According to PBEsol, Na2CdSnS3Se (space group Cm) (remark: doubtful) has an average electronic part of the relative permittivity of 4.817 and a polarization-averaged long-wavelength refractive index of 2.195.